Calculated properties

Compound  System  Method  Remark  Relaxation volume in charge state 0 [Å³]  Lowest (most negative or least positive) strain derivative of the formation energy among defect orientations, (001) biaxial tension, q = 0 [meV/%]  Largest (most positive or least negative) strain derivative of the formation energy among defect orientations, (001) biaxial tension, q = 0 [meV/%]  Strain sensitivity of the defect formation energy under [110] uniaxial tensile stress, signed minimum over orientations (q = 0) [meV/%]  Strain derivative of the defect formation energy for uniaxial stress along [110] (tensile strain positive), charge state 0, maximum over defect orientations [meV/%]
c-indium oxide  complex formed by O-site C and an O vacancy (CO–VO), ground-state structure at each charge state q  HSE06  not checked against measurements  8.9  -157  -53  -61  -8